When In3Ga4AlSe8 (P3m1, trigonal) is calculated with PET-OMat-S+D3(BJ) (machine-learned potential), the elastic constant C44 is 9.67 GPa. When the (11-20) Al2NP surface (P3m1, trigonal) (7.0 Å thin film) is calculated with r2SCAN meta-GGA, the computed E_g (direct) is 1.966 eV. We ran HSE06 hybrid DFT on InAlO3 (C2/m, monoclinic) and found that its computed bandgap is 4.1 eV. When the Zr_Sc defect in Sc2Ge2S5 (P-3m1, trigonal) (substituted fraction x = 1/8) is calculated with SevenNet-0 (machine-learned potential) (remark: doubtful: it includes the strain energy of another functional's geometry), the ΔE_sub is 0.6 eV. When the W_Hf defect in HfZr3 (P6_3/mmc, hexagonal) (substituted fraction x = 1/6) is calculated with rev-vdW-DF2, the DOS within ~0.4 eV of E_F is 1.101 states/eV per atom. When a sheet of Pb2SO is calculated with GGA-PBE, the mean distance to the closest neighbouring atom is 2.628 Å, the vertical distance between the top and bottom atoms is 2.516 Å, the mean nearest-neighbour (NN) distance of oxygen for a coordination number of 4 is 2.628 Å and the mean nearest-neighbour (NN) distance of sulfur for a coordination number of 4 is 2.628 Å. We ran GGA-PBEsol on the (001) alpha-zinc diphosphide surface (13.8 Å thin film) and found that its IP is 5.0 eV. We ran HSE06 hybrid DFT on a neutral N vacancy (site 2 of 8) in In4Ga3AlN8 (Cm) (32-atom cell) (remark: doubtful: the step to a band edge, which was taken from another method's bands, may not hold here) and found that its computed electronic gap between occupied and empty levels is 0.000 eV. We ran MACE-MPA-0+D3(BJ) (machine-learned potential) on Ga5AlAs6 (C222, orthorhombic) and found that its VRH shear modulus G is 36.45 GPa, its Young's modulus E in the Hill approximation is 94.29 GPa, its max. Γ phonon freq. (computed cell) is 348.6 cm⁻¹, its Poisson's ratio (Voigt–Reuss–Hill average) is 0.293, its H_V (empirical estimate) is 5.503 GPa and its speed of sound (longitudinal, polycrystalline) is 4.994 km s⁻¹. When the (111) bcc iron surface (7.3 Å thin film) is calculated with MEAM (force field), the surface energy per unit area is 2.6 J/m2. In experiments on Fe (δ, Im-3m), the mean surface energy is 2.08 J/m² (polycrystal). When the (11-20) PbCdSSe surface (R3m, rhombohedral) (6.0 Å thin film) is calculated with HSE06@PBE, the electron affinity (EA) is 3.3 eV. We ran optB86b-vdW on a 2D form of BiSbTe3 (R3m, rhombohedral) (3 monolayers) (remark: doubtful) and found that its IP is 4.9 eV. When Hf3As2 (C2/m, monoclinic) is calculated with GGA-PBEsol, the volume per atom is 19 Å3/atom. When rocksalt europium monoxide is calculated with HSEsol, the computed bandgap is 0.0 eV. Measurements on it find a band gap of 1.12 eV (between 4f and 5d states). When InGaAl2N4 (Pm, monoclinic) is calculated with GGA-PBE, the lattice parameter along the a axis is 5.266 Å, the cell length b is 3.246 Å, the c-axis lattice parameter is 5.687 Å, the mass per unit volume is 5.032 g/cm3, the mean distance to the closest neighbouring atom is 1.936 Å and the lattice angle β of the conventional cell is 90.18 °. When the (010) TaVH surface (Cm, monoclinic) (8.1 Å thin film) is calculated with GGA-PBEsol, the film thickness t from the outermost nuclear positions is 6.990 Å and the minimum interatomic distance is 1.742 Å. When the (110) gallium arsenide surface (12.1 Å thin film) is calculated with PBE+D3(BJ), the electron affinity (EA) is 4.0 eV. As measured, it has an electron affinity of 4.07 eV (single crystal, (110) face, photoelectric threshold minus gap). When the neutral V_Mg defect in magnesite (magnesium carbonate) (periodic cell with 40 atoms) is calculated with LAK, the total magnetic moment per cell is 2 μ_B and the maximum spin magnetic moment on a single atom is 0.163 μ_B. When a 2D form of In5GaSe6 (Cm, monoclinic) (1-layer-thick film) is calculated with rVV10 (remark: doubtful), the electron affinity (EA) is 4.7 eV. We ran GGA-PBEsol on the (11-20) SnGeSeTe surface (R3m, rhombohedral) (6.3 Å thin film) and found that its mean distance to the closest neighbouring atom is 2.637 Å, its film thickness t from the outermost nuclear positions is 4.200 Å and its minimum interatomic distance is 2.553 Å. When the (11-20) surface of delafossite CuGaO2 (R-3m) (7.4 Å film) is calculated with B3LYP+D3(BJ), the electron affinity (EA) is 3.2 eV. We ran GGA-PBE on the Al_Si defect (next to 4 N) in Y2Si3N4O3 melilite (substituted fraction x = 1/12) and found that its lattice parameter along the a axis is 7.676 Å, its c-axis lattice parameter is 4.959 Å, its mean distance between the dopant and its 4 nearest neighbours is 1.868 Å and its lattice volume change on a per-atom basis is 1.274 %. When the (10-10) beta-potassium bismuth sulfide surface (3.6 Å thin film) is calculated with GGA-PBE, the vacuum work function is 3.9 eV. We ran PET-OMat-S (machine-learned potential) on the (11-20) CdZnSeTe surface (R3m, rhombohedral) (6.3 Å thin film) and found that its surface energy per unit area is 0.2 J/m2.